According to PET-OMat-S (machine-learned potential), In2GaAsSb2 (Imm2) (+3.6% biaxial strain in the (010) plane) has a mean atomic volume of 33.6 A^3/atom.